At the rev-vdW-DF2 level, the band of the Si-O stretch of OH bonded to Si (one mode per cell) on silicon (111) surface terminated with one OH group per outermost atom (1.2 nm² supercell) (remark: an idealized termination) shows a harmonic wavenumber of 822 cm-1. According to DFT-PBEsol, the band of the bend of OH bonded to Si (the higher in wavenumber of 2 such; one mode per cell) at the reacting site before the step Hf-O-H* + ZnEt2 → Hf-O-ZnEt* + C2H6 (earlier: HfCl4 binds at O-H and loses Cl as HCl, then H2O replaces the grafted group's Cl with OH, releasing HCl (three times)) on α-cristobalite SiO₂(101) surface with 4.9 single silanol groups per nm² (1.6 nm² supercell) (remark: such values missed their lab check in r2SCAN+rVV10) has a harmonic wavenumber of 1106 cm-1. At the r²SCAN+rVV10 level, the band of the rock of CH3 bonded to C (mixed with the twist of CH2 bonded to C and Zn; the 3rd highest in wavenumber of 4 such; 3 modes per cell) at the reacting site after the step ZnEt2 → ZnEt* + Et* on pristine Rh(111) slab (1.0 nm² supercell) (remark: such values missed their lab check in r2SCAN+rVV10; the product may have lower forms) shows a harmonic wavenumber (intensity-weighted mean) of 916 cm-1 and a harmonic wavenumber with D in place of H of 671 cm-1. At the DFT-PBEsol level, the band of the Ga-O stretch of O bonded to Ga and Mo (mixed with the skeletal bend at Mo bonded to Cl and three O; one mode per cell) at the reacting site after the step O-H* + MoO2Cl2 → O-MoO2Cl* + HCl on GaAs(110) with 1 ML OH atop surface Ga and 1 ML H atop surface As (one per site) (1.4 nm² supercell) (remark: the product may have lower forms) shows a harmonic wavenumber of 348 cm-1. According to rev-vdW-DF2, the band of the antisymmetric deformation of CH3 bonded to Ru and Si (mixed with the antisymmetric deformation of CH3 bonded to Si; the higher in wavenumber of 2 such; 2 modes per cell) at the reacting site before the step SiMe3* → SiMe2* + Me* (earlier: SiMe3(NMe2) dissociates at its bond to NMe2) on pristine Ru(0001) slab (1.0 nm² supercell) (remark: such values missed their lab check in r2SCAN+rVV10) has a harmonic wavenumber (intensity-weighted mean) of 1388 cm-1. At the r²SCAN+rVV10 level, the band of the wag of NH2 bonded to Hf and Si (the 2nd highest in wavenumber of 3 such; one mode per cell) at the reacting site before the step N-HfCl3* + N2H4 → N-HfCl2(NHNH2)* + HCl (earlier: HfCl4 binds at N-H and loses Cl as HCl) on NH₂/NH-terminated β-Si₃N₄(0001) (6.0 NH₂ nm⁻², 6.0 NH nm⁻²) (1.5 nm² supercell) (remark: such values missed their lab check in r2SCAN+rVV10) shows a harmonic wavenumber of 909 cm-1. According to DFT (r2SCAN), a Si atom occupying a Hf lattice site neighboring an Al atom occupying a Hf lattice site in hafnia (HfO₂) (Pca2₁) (charge -1, C1 symmetry, local vibrational mode: the 2nd highest of 3, mainly a stretch of O-Si) (remark: its lab check passed, but had no case like this) has a harmonic wavenumber of 888 cm-1, a harmonic wavenumber (³⁰Si in place of ²⁸Si at the defect's Si) of 884 cm-1 and a harmonic wavenumber (¹⁸O in place of ¹⁶O at an O 1.66 Å from the defect's Si) of 858 cm-1. According to DFT-PBEsol, the band of the bend of NH bonded to three Al (the 2nd highest in wavenumber of 4 such; one mode per cell) at the reacting site before the step N-H* + N-Hf(NH2)3* → (N)2Hf(NH2)2* + NH3 (earlier: HfCl4 binds at N-H and loses Cl as HCl, then NH3 replaces the grafted group's Cl with NH2, releasing HCl (three times)) on AlN(10-10) with 1 ML NH₂ atop surface Al and 1 ML H atop surface N (one per site) (0.9 nm² supercell) (remark: another conformer than in r2SCAN+rVV10) has a harmonic wavenumber of 991 cm-1. At the r²SCAN+rVV10 level, the band of the Si-O stretch of OH bonded to Si (mixed with the bend of OH bonded to Si; motion of the slab's own bonds; the higher in wavenumber of 2 such; 3 modes per cell) on Si₀.₅Ge₀.₅(100) with each dimer bearing OH at its Si end and H at its Ge end, on alternating sides from dimer to dimer along the row (1.2 nm² supercell) (remark: one random arrangement of the alloy) shows a harmonic wavenumber (intensity-weighted mean) of 886 cm-1. At the PBEsol at r²SCAN's lattice level, Al on Si's site next to C on Si's site in 3C-SiC (F-43m) (3C polytype, charge -1, Cs symmetry, local vibrational mode: the 3rd highest of 4, in a phonon gap) (remark: its lab check passed, but had no case like this) shows a harmonic wavenumber of 694 cm-1. At the DFT (r2SCAN) level, a H interstitial neighboring an Al atom occupying a La lattice site in hexagonal lanthana (charge +1, C1 but nearly Cs symmetry, local vibrational mode: the 2nd highest of 7, a bend or wag of H across its bond to O) shows a harmonic wavenumber of 804 cm-1, a harmonic wavenumber (D in place of the defect's H) of 584 cm-1 and a harmonic wavenumber (¹⁸O in place of ¹⁶O at an O 0.97 Å from the defect's H) of 803 cm-1. According to RPBE at r²SCAN's lattice, a F interstitial neighboring a B atom occupying a Ga lattice site in gallium(III) nitride (GaN) (charge -1, C3v symmetry, local vibrational mode: the 3rd highest of 7, mostly of atoms other than the defect's F and B, 2-fold degenerate) has a harmonic wavenumber of 776 cm-1. At the rev-vdW-DF2 level, the band of the wag of SH2 bonded to Zn (mixed with the rock of SH2 bonded to Zn; the higher in wavenumber of 2 such; one mode per cell) at the reacting site before the step S-H* + SiMe3(NMe2) → S-SiMe3* + HNMe2 on one-third dissociated H₂S monolayer on zinc-blende ZnS(110) (one molecule per surface Zn, fragments SH and H) (1.2 nm² supercell) shows a harmonic wavenumber of 616 cm-1. According to RPBE, Al on Ge's site next to N on Ge's site in diamond-cubic Ge (Fd-3m) (at the measured lattice, charge 0, C3v symmetry, local vibrational mode: the 3rd highest of 4, shared by the defect's N and Al, 2-fold degenerate) has a harmonic wavenumber (64-site cell, one k-point) of 335 cm-1. According to r²SCAN+rVV10, the band of the C-H stretch of CH3 bonded to N (the higher in wavenumber of 2 such; 2 modes per cell) at the reacting site after the step SiMe2(NMe2)2 → SiMe2(NMe2)* + NMe2* on bare α-Al2O3(0001) (1.4 nm² cell) (remark: such values missed their lab check in r2SCAN+rVV10; other bonds also changed, which the equation doesn't show; the product may have lower forms) has a harmonic wavenumber (intensity-weighted mean) of 3049 cm-1, an anharmonic wavenumber (Morse estimate) of 2920 cm-1 and a harmonic wavenumber with D in place of H of 2252 cm-1. At the HSE06 at r²SCAN's lattice level, a Si atom occupying a Ge lattice site neighboring a Si atom occupying a Ge lattice site in alpha-quartz germania (charge 0, C1 symmetry, local vibrational mode: the 2nd highest of 16) (remark: its lab check passed, but had no case like this) shows a harmonic wavenumber of 1066 cm-1. At the r²SCAN+rVV10 level, a gain peak (mostly the symmetric C-H stretch of CH3 bonded to N) in the infrared difference spectrum (after less before, reacting groups only, field normal to the surface, 20 cm-1 line width) of the step NMe2* → NMe* + CH3* (earlier: NMe2 is adsorbed alone) on pristine Mo(110) slab (1.1 nm² supercell) (remark: such values missed their lab check in r2SCAN+rVV10; the product may have lower forms) shows a harmonic wavenumber of 2961 cm-1. According to rev-vdW-DF2, the band of the scissor of CH2 bonded to C and Ir (one mode per cell) at the reacting site after the step Ru(EtCp)2 → C14H17Ru* + H* (Ru(EtCp)2 dissociates at a C-H bond of an ethyl's CH3) on Ir(111), with a quarter layer of O in fcc hollows (2×2) (1.0 nm² cell) (remark: such values missed their lab check in r2SCAN+rVV10; the product may have lower forms) has a harmonic wavenumber of 1379 cm-1. At the DFT (r2SCAN) level, a F atom occupying a S lattice site neighboring a C atom occupying a S lattice site in molybdenite (molybdenum disulphide) (P6₃/mmc) (2H polytype, at the measured lattice, charge -1, Cs symmetry, local vibrational mode: the 3rd highest of 4) shows a harmonic wavenumber of 628 cm-1 and a harmonic wavenumber (¹³C in place of ¹²C at the defect's C) of 607 cm-1. According to DFT (r2SCAN), a Li atom occupying a Zn lattice site neighboring an Al atom occupying a Zn lattice site in zinc(II) oxide (ZnO) (charge 0, Cs symmetry, local vibrational mode: the 7th highest of 10, in a phonon gap) (remark: its lab check passed, but had no case like this) has a harmonic wavenumber of 351 cm-1 and a harmonic wavenumber (⁶Li in place of ⁷Li at the defect's Li) of 354 cm-1.